Simulation summary

reactant complex of the gas-phase reaction Al(CH3CH(CH3)O)(CH3)2 + Si(O)(OSiH3)2 → Al(OSi(OSiH3)2(OCH(CH3)2))(CH3)2, singlet; second reactant: a molecular model of a silanone, which is an Si=O; surface modeled: silica | ωB97X-D3(BJ) | entropy minus the summed entropies of the isolated reactants, all at 1 bar and 298 K -224.2 J/(mol K) | length of the additional Al-O bond between the two reactants 1.90 Å | Al-O MBO (additional reactant–reactant bond) 0.58 | Hirshfeld charge of the first reactant fragment 0.22 e
a-SiO2 (4.1 OH/nm²), reaction [C2H3O2]* + Ta(NMe2)5 → NMe2* + [C2H3O2]Ta(NMe2)4 (Ta(NMe2)5 = pentakis(dimethylamido)tantalum) at a full inhibitor layer of acetic acid (bound by AcOH + OH* → C2H3O2* + H2O; 3.4 per nm²), less one molecule per cell,, 1.45 nm² cell | rev-vdW-DF2//r2SCAN+rVV10 (remark: not checked against measurements; one patch of a glass that a learned potential made; the separated products may be too high; the slab has a lower form) | energy of the separated products relative to the separated reactants -0.37 eV
beta-Si3N4 (space group P63/m), O on N's site, on the 2c site with 3 Si neighbours at a mean 1.73 Å, with the pure elements as reservoirs | rev-vdW-DF2 with HSE06 band edges (remark: not checked against measurements) | defect formation enthalpy with the Fermi energy at midgap -0.97 eV | ground-state defect charge for EF − EV = Eg/2 1 e
hafnon (HfSiO4), Bi_Hf center, in its lowest form at each charge | DFT-r2SCAN (remark: not checked against measurements) | lowest eigenvalue of the elastic dipole tensor in charge state +1, with the Fermi level at the VBM (positive for lattice expansion) 3.3 eV | intermediate principal value of the elastic dipole tensor (positive = expansive) for charge state +1, Fermi level at the VBM 3.3 eV | P_max(q = +1, EF = E_VBM), largest eigenvalue of the elastic dipole tensor (positive = expansion) 6.3 eV
diamond cubic Si (space group No. 227), Si_i–In_Si pair, charge 0, spin 1/2, about Cs symmetry, nucleus: In with 5 Si at 2.44 to 2.79 Å, part of the defect, 2.52 Å from the atom with the most spin | PBEsol on HSE06 geometries (remark: probably depends on the cell's size) | Voronoi atomic spin population ρ 0.026 electrons
gaseous Cr(acac), name: (acetylacetonato)chromium | binary-encounter-Bethe (BEB) theory on Hartree-Fock orbitals with an ωB97M-V threshold (remark: not checked against measurements; Hartree-Fock's electronic state may differ from DFT's) | kiz (Maxwellian, Te = 2 eV) 1.6e-15 m³/s | kiz (Maxwellian, Te = 3 eV) 6.9e-15 m³/s | kiz (Maxwellian, Te = 5 eV) 2.9e-14 m³/s | kiz (Maxwellian, Te = 10 eV) 1.2e-13 m³/s
Sr2TiO4 (Ruddlesden-Popper), (001) film at -2% biaxial strain, space group I4/mmm, the ideal Ruddlesden-Popper cell's axes a ≤ b | DFT (LDA) (remark: the same calculation in r2SCAN+rVV10 missed its lab check; r2SCAN+rVV10 missed a lab check of how strain shifts anatase's soft mode) | soft-mode frequency ωs in the a direction 175 1/cm | polar soft-mode frequency ωSM along b 175 1/cm | soft-mode frequency ωs in the c direction 221 1/cm | ratio of the soft-mode dielectric strength to the ionic permittivity along a 0.40 | soft-mode share of the b-axis lattice permittivity 0.40 | Δε_soft/ε_ion along c 0.35
HfZrO4 (space group No. 7), diffusion of interstitial Cr, an ordered alloy, path: the lowest for long-range travel along one line, charge +3 | DFT-HSE06 (remark: not checked against measurements) | migration barrier Em 3.58 eV